Simulation summary

Compound & Functional & Remark & Potential energy at the permeation saddle point relative to infinite gas–sheet separation [eV] & Permeation barrier from the physisorbed state [eV] & Energy barrier from the in-pore well to the highest point of the permeation path [eV] \\
\hline
one molecule of Cl$_2$ on freestanding holey graphene with one carbon hexagon removed and the 6 C atoms bordering the hole exchanged for O & rev-vdW-DF2 on r²SCAN+rVV10 geometries & r2SCAN+rVV10 missed its lab check on the few such cases measured; partly strain, at r2SCAN+rVV10's lattice constant & 0.47 & 0.73 & 0.251 \\